Computed values

Q: What does r2SCAN+D3(BJ) give for a sheet of Bi2Te3 in R-3m (3 layers)?
A: The ionization energy is 5.03 eV.
As measured, Bi2Te3 (R-3m) has an ionisation energy of 5.3 eV (photoemission threshold).

Q: What does PBE give for tetragonal SrHfO₃(100) (8.6 Å film)?
A: The ionization energy is 5.62 eV.